First-principles data

Formula & Space group & System & Method & Result & expt. \\
\hline
L12 TaIr$_3$ & - & - & PBEsol & density of states within about 0.2 eV of the Fermi level 0.363 states/eV per atom; mean Fermi velocity 6.155 10⁵ m/s; shear modulus (Hill average) 228.0 GPa; Young's modulus (Hill average) 564.1 GPa; elastic constant C11 584.3 GPa; elastic constant C12 244.0 GPa & - \\
B2 AuY & - & - & PBE & density of states within about 0.2 eV of the Fermi level 0.598 states/eV per atom; mean Fermi velocity 6.060 10⁵ m/s & - \\
A15 V$_3$Si & - & - & PBE+rVV10L & density of states within about 0.2 eV of the Fermi level 1.506 states/eV per atom & - \\
TiAl & P2/m & - & PBEsol & density of states within about 0.2 eV of the Fermi level 0.707 states/eV per atom; shear modulus (Hill average) 62.71 GPa; Young's modulus (Hill average) 159.8 GPa; Poisson's ratio (Hill average) 0.274; longitudinal speed of sound in a polycrystal 7.179 km/s; transverse speed of sound in a polycrystal 4.006 km/s & TiAl (P4/mmm): shear modulus = 58.5 GPa (single crystal, relaxed, resolved on {111}<11-2> slip system, from measured elastic constants), Young's modulus = 175 GPa (alloy with 0.5% Cr); TiAl (γ, P4/mmm): Poisson's ratio = 0.238 \\
ZrLi & Pm-3m & - & PBEsol & density of states within about 0.2 eV of the Fermi level 1.016 states/eV per atom; mean Fermi velocity 3.301 10⁵ m/s; Drude plasma energy (mean over directions) 4.355 eV; resistivity times mean free path, ρλ (mean over directions) 10.02 10⁻¹⁶ Ω m² & - \\
AuAg$_2$Sb & P3m1 & - & LDA & density of states within about 0.2 eV of the Fermi level 0.308 states/eV per atom & - \\
L12 YIn$_3$ & - & - & r²SCAN & density of states within about 0.2 eV of the Fermi level 0.420 states/eV per atom; mean Fermi velocity 7.553 10⁵ m/s & - \\
Ge & - & 4 GPa & RPBE & density of states within about 0.2 eV of the Fermi level 0.011 states/eV per atom & - \\